| Crystal | Symmetry | Theory | Result | observed |
|---|---|---|---|---|
| MoZnO₄ | P2₁/c, monoclinic | HSE | calculated electronic band gap 6.0 eV | MoZnO4 (wolframite, P2/c): band gap = 3.22 eV |
| InAl₂P₂Bi | I-4m2, tetragonal | GGA-PBEsol | elastic Debye temperature θ_D 292.7 K | - |